1. Pd3Ge4 (11-20) surface (R-3m), 5.9 Å film: r²SCAN work function 4.70 eV